First-principles data

| Crystal | Space group | Case | Theory | Remark | Result |
|---|---|---|---|---|---|
| gaseous InMe2(OSiMe3) | - | name: dimethyl(trimethylsiloxo)indium | G0W0@ωB97X-D3(BJ)//ωB97X-D3(BJ) | not checked against measurements | electron binding energy of occupied level 14, numbered downward from the highest with degenerate levels taken together 24.2 eV; electron binding energy of occupied level 15, numbered downward from the highest with degenerate levels taken together 24.6 eV; electron binding energy of occupied level 16, numbered downward from the highest with degenerate levels taken together 28.4 eV |
| hydroxylated (1̄11) facet of m-HfO₂ bearing 2.3 terminal and 2.3 bridging OH groups plus 2.3 adsorbed H₂O per nm² | - | O atom (in C5H7O2; bonded to C, and to Hf of the surface) of reacted acetylacetone (enol) (split into C5H7O2 (on Hf) and H (on O)), surface coverage 0.76 nm⁻² | r²SCAN on r²SCAN+rVV10 geometries | other products may be lower | O Bader charge (ground state) -1.27 e; QTAIM charge of O in the presence of the core hole, including the hole's charge -0.76 e; adsorbate Bader electron gain in the core-hole state (overstates charge transfer) 0.17 |
| alpha-Al2O3 | R-3c | C on Al's site next to Ga on Al's site, charge +2, spin 1/2, about C1 symmetry, nucleus: Ga with 5 O at 1.81 to 2.12 Å, part of the defect, 4.26 Å from the atom with the most spin | HSE | the isotropic part lacks core polarization | smallest-magnitude principal value of the ⁶⁹Ga hyperfine tensor -0.85 MHz; intermediate-magnitude principal value of the ⁶⁹Ga hyperfine tensor -1.90 MHz; gallium-69 hyperfine parameter along the principal axis of strongest coupling -1.91 MHz |
| amorphous In-Ga-Zn oxide (In:Ga:Zn = 1:4:1) | - | Ga atom (bonded to 5 O; to 6 O without the defect; 2.38 Å from the defect) at an O vacancy (charge +2; the missing O was bonded to 3 Ga; nearest metals Ga at 2.4 Å, Ga at 2.8 Å, Ga at 2.9 Å, Ga at 3.2 Å and Ga at 3.3 Å) | r²SCAN | not checked against measurements; a learned potential made the glass; includes a lasting rearrangement of the glass; without the cell's charged background, about 0.2 eV higher per unit of positive charge; with the core hole its sign may differ | initial-state Ga 1s core-level binding energy shift relative to the Ga average in the defect-free film 0.17 eV; initial-state Ga 1s core-level binding energy shift relative to the same atom in the defect-free structure 0.19 eV |
| zinc(II) selenide (ZnSe) | - | aluminum dopant on a zinc site complexed with a missing zinc atom (AlZn–VZn), global-minimum configuration found for each charge state | DD-r²SCAN | not checked against measurements | lowest principal elastic dipole moment at charge 0 (positive sign: defect expands the lattice) -6.0 eV; median of the three elastic dipole tensor eigenvalues for the defect with charge 0 (positive when the crystal tends to expand) -2.4 eV; elastic dipole tensor, max. principal value (q = 0, > 0 for expansion) -1.6 eV |
| amorphous InZnO_x (In/Zn = 5/1) | - | O atom (bonded to 4 In; 3.50 Å from the defect) at an O vacancy (charge +2; the missing O was bonded to 3 In; nearest metals In at 2.3 Å, In at 2.4 Å, In at 2.4 Å, In at 3.2 Å and In at 3.5 Å) | HSE06 on r²SCAN geometries | such values missed their lab check; a learned potential made the glass | ¹⁷O C_Q 2.95 MHz |
| 2×1-reconstructed silicon (100) surface with each dimer capped by one OH and one H, every OH at the same end along the row | - | reaction O-H* + O-InMe2* → (O)2InMe* + CH4 (later ligand exchange; following O-H* + InMe3 → O-InMe2* + CH4; the grafted In is bonded to one O and one OH of the surface), computational cell spanning 1.18 nm^2 | HSE06-D3(BJ)//r²SCAN+rVV10 | its k-points omit Γ, so the gap may be too wide | slab LUMO energy relative to vacuum after the reaction step (any gaseous product removed) -2.84 eV |
| SiH₂CH₃ adsorbed on Co/Si-terminated CoSi(100) precovered with 0.6 iPr-dad per nm² | - | 1.56 nm² cell, iPr-dad: 1,4-diisopropyl-1,4-diazabutadiene | RPBE//rev-vdW-DF2 | the same calculation in rev-vdW-DF2 missed its lab check on clean surfaces; the clean surface's cell may differ in width | change in E_ads with respect to the pristine surface (positive = less strongly bound) -0.03 eV |
| amorphous InZnO_x (In/Zn = 1/5) | - | O atom (neighbours In at 2.01 Å (which has 4 O), Zn at 2.01 Å (4 O), Zn at 2.12 Å (4 O), Zn at 2.27 Å (4 O); 2.29 Å from the defect) at an O vacancy (charge 0; the missing O was bonded to 1 In and 3 Zn; nearest metals Zn at 1.7 Å, Zn at 1.9 Å, Zn at 2.0 Å, In at 2.6 Å and Zn at 3.1 Å), spectral broadening 1 eV, measured ZnO peak used as the energy calibration standard | LAK with a full core hole on r²SCAN geometries | not checked against measurements; a learned potential made the glass; it may ionize in a larger cell | O K-edge XAS peak cross-section (1st of 4 peaks) 0.48 Mb; maximum cross-section σ_max of O K-edge absorption peak 2 of 4 0.84 Mb; O K-edge NEXAFS cross section at the 3rd of 4 maxima 0.65 Mb; maximum cross-section of the 4th of 4 peaks in the O K-edge absorption spectrum 0.64 Mb |
| a-InGaZnO₄ obtained at a quenching rate of 270 K ps⁻¹ | - | O atom (neighbours Ga at 1.87 Å (which has 4 O), Zn at 2.06 Å (4 O), Ga at 2.18 Å (5 O), In at 2.23 Å (5 O)), no defects, quench #5, broadening = 1 eV, energy calibrated to expt. ZnO peak | r²SCAN with half a core hole | such values missed their lab check; a learned potential made the glass | photon energy at which the O K-edge absorption cross section first reaches 0.25 Mb 532.27 eV; O K-edge XAS centroid (528–548 eV) 538.61 eV; energy of the 1st of 2 peaks in the oxygen K-edge X-ray absorption spectrum 535.0 eV; energy of the 2nd of 2 maxima in the oxygen K-edge X-ray absorption spectrum 539.5 eV |
| NiCl on Si-terminated NiSi₂(111) with 6.1 I atoms per nm² preadsorbed | - | periodic surface cell of 1.15 square nanometres | r²SCAN+rVV10//rev-vdW-DF2 | the same calculation in rev-vdW-DF2 missed its lab check on clean surfaces; an adsorbed state may be short-lived | formation energy relative to Ni(s), HCl(g) and H₂(g) -0.87 eV; change in E_ads with respect to the pristine surface (positive = less strongly bound) 0.55 eV |
| nickel monoaluminide (NiAl) | Pm3̄m | atomic hydrogen adsorbed on the (110) surface, unreconstructed vicinal (5 4 1̄) surface, steps along [11̄1], terrace width 10.5 Å, one H per 9.9 Å of step length, H at a step site, bound to 1 step-edge and 1 step-foot Ni atoms | GGA-PBEsol | not checked against measurements; on a coarse k-mesh; may be a saddle | E − E(most stable step site) 0.12 eV |
| interstitial-type O defect near the interface of an orthorhombic Hf₀.₅Zr₀.₅O₂(100) layer on non-crystalline SiO₂ | - | 0.4 Å into the orthorhombic Hf0.5Zr0.5O2 from interface 1, bonded to 1 Hf + 2 O at charge +2, bonded to 1 Hf + 1 Si + 1 Zr at charge -2 | HSE | one site in one model; the defect moves or rebonds away from this site; this method missed its lab check | (0/-2) charge transition level above the VBM of orthorhombic Hf₀.₅Zr₀.₅O₂ 2.06 eV; thermodynamic (0/-2) charge-state transition level below the CB minimum of orthorhombic-phase Hf₀.₅Zr₀.₅O₂ 3.51 eV; trap energy ET − EV for the 0/-2 transition, with respect to the a-SiO₂ valence band 2.63 eV; separation between the amorphous SiO₂ conduction-band edge and the 0/-2 trap level, EC − Et 4.84 eV |
| Co 3-atom cluster on dimerized Ge(100)-(2×1) carrying a single H on every dimer atom | - | putative global minimum, including any reaction with the surface | GGA-PBEsol | the same calculation in r2SCAN+rVV10 missed its lab check; an atom lies within the surface; it reacts with the surface, and a lower structure may well be missing | formation energy per metal atom (reference: bulk metal) 1.50 eV; per-atom atomization energy of the supported cluster, to free atoms and the bare surface 4.32 eV |
| HfO₂ (polar orthorhombic, Pca2_1) with Sr on 3.12% of cation sites and O-site vacancies of which 1.56% of O sites are compensating and 1.56% uncompensated | - | unstressed, one Hf₃₁SrO₆₂ SQS, uniform polarization inversion, SA-type oxygen displacement across the cation planes, Pbcm structure on the path | DFT-LDA | not checked against measurements | ferroelectric switching barrier 153.3 meV per formula unit; ΔE between final and initial polarization states, E_final − E_initial, with dopants kept on their original sites 8.0 meV per formula unit; Ps = ΔP/2 along the c axis 65.4 μC cm⁻² |
| bare Au(111) | - | N atom (in C2H6N; bonded to 2 C, and to 2 Au of the surface) of the adsorbed product of the step SiMe3(NMe2) → SiMe3* + NMe2*, coverage 0.86 per nm² | PBEsol ΔSCF on r²SCAN+rVV10 geometries | not checked against measurements; the real surface's full reconstruction is left out; the product may have lower forms | core-level N 1s binding-energy shift (relative to N bonded to 2 C and Si in gaseous SiMe3(NMe2), after adding the adsorbate-free surface's work function) -0.96 eV |
| O vacancy close to the Ge(001)/SiO₂ interface | - | at a depth of 2.8 Å in amorphous SiO₂ from interface 2, 2-fold coordinated by Si | HSE | one site in one model; one charge is only metastable; this method missed its lab check; includes rebonding | 1D configuration coordinate offset ΔQ, charge states +1/0 14.9 amu^½ Å |
| adsorbed Co monomer on compressively strained Pt(111) (1.5%, biaxial) | - | - | GGA-PBEsol | not checked against measurements | ΔE_hop, easy direction 0.223 eV |
| Hf(OH)₄(H₂O)₂ + C₆H₉N₃O₂ = Hf(C₆H₈N₃O₂)(OH)₃(H₂O) + 2 H₂O (aqueous) | - | ligand, in any protonation state: L-histidinate | ωB97M-V/C-PCM//B3LYP-D4 with no outer waters | not checked against measurements, and ωB97M-V/SMD's mean absolute error on binding constants is 9.3 log units | decimal logarithm of the equilibrium constant K at 25 °C 10.2 |
| Ge/Ti co-substituted Pca2₁ Hf₀.₅Zr₀.₅O₂ (Ge on 3.12% of cation sites, Ti on 3.12% of cation sites) | - | unstressed, one Hf₁₅Zr₁₅GeTiO₆₄ SQS, uniform polarization inversion, SA-type oxygen displacement across the cation planes, Pbcm structure on the path | GGA-PBEsol | the same calculation in r2SCAN+rVV10 missed its lab check; real films switch at far lower fields | theoretical intrinsic coercivity from the steepest slope of the polarization-reversal path, forward 16.0 MV/cm; backward intrinsic coercive field (maximum-slope estimate from the switching path) 15.6 MV/cm |
| amorphous In-Zn oxide (In:Zn = 1:2) | - | O atom (bonded to 2 In and 2 Zn; 3.14 Å from the defect) at interstitial H (charge -1; as H on metal; nearest metals In at 1.9 Å, In at 2.0 Å, Zn at 2.8 Å, In at 2.9 Å and Zn at 3.1 Å) | r²SCAN | such values missed their lab check; a learned potential made the glass; usually not the lowest form at this charge | ¹⁷O C_Q 3.62 MHz; asymmetry parameter η of the electric field gradient tensor 0.27 |
| HfO₂:N in the monoclinic P21/c phase, N on 3.12% of the anion sublattice, compensating V_O on 1.56% of sites | - | lattice-matched to the (001) plane of the polar phase at -2% biaxial strain, in its own lowest-energy orientation, Hf₃₂O₆₁N₂ supercell | r²SCAN+rVV10 | not checked against measurements | shortest pseudocubic lattice parameter 4.919 Å; intermediate pseudocubic lattice parameter 5.123 Å; longest edge of the pseudocubic cell 5.349 Å |
| amorphous InGaZnO_x (In/Ga/Zn molar ratio 10/1/1) | - | O atom (bonded to 2 In and 1 Ga; 2.02 Å from the defect) at interstitial H (charge -1; as a hydroxyl; nearest metals Ga at 2.7 Å, Zn at 2.7 Å, In at 2.8 Å, In at 3.0 Å and In at 3.2 Å) | LAK on r²SCAN geometries | such values missed their lab check; a learned potential made the glass; it may ionize in a larger cell; metals trap two of the electrons, and in HSE06 such forms are almost never as stable as charge +1; includes a lasting rearrangement of the glass | ¹⁷O C_Q 3.63 MHz |
| Nb_Al substitution in the TiN(001)/amorphous Al₂O₃/TiN(001) sandwich containing 5.2 extra O per nm² | - | d = 2.2 Å from the electrode's outermost plane, interface 1, 1 N + 5 O coordination, 8.6×10¹³ cm^-2 | HSE | one site in one model | number of electrons donated to the metal gate by the defect, Bader partitioning 0.69; Bader charge of the Nb atom 2.85 e |
| bilayer of GaSe-type GaInS2 (S-In-Ga-S from the bottom) on SnSe2 in AbC BccB stacking | - | site letters run upward, cations lowercase and anions uppercase, layers constrained to equal in-plane lattice constants | rev-vdW-DF2 | not checked against measurements; sensitive to the choice of valence shells | energy relative to AbC AbbA stacking 6.10 meV per unit cell; interlayer spacing d (between the facing atomic planes) 3.059 Å |
| O_i near the a-Al₂O₃/a-SiO₂ interface | - | 5.6 Å inward from interface 1 in amorphous SiO₂, bonded to 1 O + 1 Si at q = +1 and to 2 Si at q = -2 | TASK | one site in one model; one charge is only metastable; not converged with the cell's size; the same calculation in HSE06 missed its lab check | trap energy ET − EV for the +1/0 transition, with respect to the a-Al₂O₃ valence band -0.56 eV |
| reaction Al(CH3CH(CH2)CH3)3Cl* + Ni(tmeda)Cl* → Ni(CH3CH(CH2)CH3)(tmeda)Cl* + Al(CH3CH(CH2)CH3)2Cl* on Al-terminated Ni2Al3(10-11) | - | tmeda: tetramethylethylenediamine | harmonic transition-state theory on r²SCAN+rVV10//rev-vdW-DF2 | the same calculation in rev-vdW-DF2 missed its lab check on barriers; only an estimate, as no saddle converged; further bonds break past the saddle | 200 °C forward rate constant per site at unit coverages, log10(k/s⁻¹) -15.2; 300 °C forward rate constant per site at unit coverages, log10(k/s⁻¹) -10.4; 400 °C forward rate constant per site at unit coverages, log10(k/s⁻¹) -7.0 |
| cubic yttrium(III) oxide | - | chlorine dopant on an oxygen site (ClO), charge 0, spin 1/2, about C1 symmetry, nucleus: Cl with 4 Y at 2.53 to 2.75 Å and 1 O at 2.89 Å, part of the defect, 2.64 Å from the atom with the most spin | HSE | the isotropic part lacks core polarization; in a test radical the isotropic part was over 25% off the all-electron value | ³⁵Cl principal hyperfine coupling constant of smallest magnitude 10.4 MHz; principal component of A(³⁵Cl) with the second-largest magnitude 10.4 MHz; largest-magnitude principal value of the ³⁵Cl hyperfine tensor 12.1 MHz |
| amorphous InGaZnO_x (In/Ga/Zn molar ratio 3/1/2) | - | Zn atom (bonded to 4 O; 3.59 Å from the defect) at interstitial H (charge -1; as a hydroxyl; nearest metals Ga at 2.6 Å, In at 2.7 Å, In at 2.7 Å, Zn at 2.8 Å and Zn at 2.8 Å) | r²SCAN | such values missed their lab check; a learned potential made the glass; metals trap two of the electrons, and in HSE06 such forms are almost never as stable as charge +1; includes a lasting rearrangement of the glass | C_Q(⁶⁷Zn) -20.1 MHz; asymmetry parameter η of the electric field gradient tensor 0.76 |
| KTaO₃ with the perovskite structure | - | (111) film, in-plane biaxial strain of +2%, s.g. Cm, pseudocubic lattice vectors a ≤ b ≤ c, one domain, T = 0 K, at fixed strain | GGA-PBEsol | the same calculation in r2SCAN+rVV10 missed its lab check; functionals disagree over twofold along one direction; functionals disagree on how polar it is; the cell is polar, so this may be a frozen ferroelectric's response; the soft mode is very sensitive to the pseudopotentials | min. principal dielectric constant (static) 88.4; middle eigenvalue of the static dielectric tensor 131; largest principal static dielectric constant 243 |
| amorphous InGaZnO_x (In/Ga/Zn molar ratio 2/1/3) | - | O atom (bonded to 2 In and 2 Zn; 3.29 Å from the defect) at an O vacancy (charge +2; the missing O was bonded to 2 In and 2 Zn; nearest metals In at 2.4 Å, In at 2.4 Å, Zn at 2.6 Å, Zn at 3.4 Å and Zn at 3.5 Å) | r²SCAN | not checked against measurements; a learned potential made the glass; without the cell's charged background, about 0.2 eV higher per unit of positive charge; with the core hole its sign may differ | initial-state O 1s core-level binding energy shift relative to the O average in the defect-free film 0.30 eV; initial-state O 1s core-level binding energy shift relative to the same atom in the defect-free structure 0.30 eV |
| monoclinic ZrO2 | P21/c | N on O's site next to Y on Zr's site, charge +3, spin 1/2, on the O site with 3 Zr at a mean 2.09 Å, about C1 symmetry, nucleus: O with 1 N at 1.36 Å and 3 Zr at 2.26 to 2.41 Å, 1.36 Å from the atom with the most spin | HSE | - | ¹⁷O A-tensor eigenvalue of smallest magnitude 7.43 MHz; principal component of A(¹⁷O) with the second-largest magnitude 9.83 MHz; oxygen-17 hyperfine interaction tensor eigenvalue farthest from zero -58.4 MHz; core-polarization contribution to the ¹⁷O isotropic hyperfine coupling constant 16.1 MHz |